DFT results

NpCl4F (space group I4/m) | r2SCAN+rVV10 | volume: 27.1 Å3/atom
SnTaHfC (space group P-3m1, no. 164) | DFT-r2SCAN | volume: 16.5 Å3/atom
Pd6Ca2Sb3 (space group P-62m, no. 189) | DFT-r2SCAN | volume: 21.0 Å3/atom
AlIr2NbLa (space group I-4m2, no. 119) | DFT-r2SCAN | volume: 20.0 Å3/atom
La2ScAl2 (space group P4/mbm) | DFT-r2SCAN | volume: 28.7 Å3/atom
AlZnZr (space group P-6m2, no. 187) | DFT-r2SCAN | volume: 17.4 Å3/atom
CaSrS2 (space group P4/nmm, no. 129) | r2SCAN+rVV10 | volume: 25.1 Å3/atom
Zn3Pt4MgY2 (space group P-4m2, no. 115) | DFT-r2SCAN | volume: 18.4 Å3/atom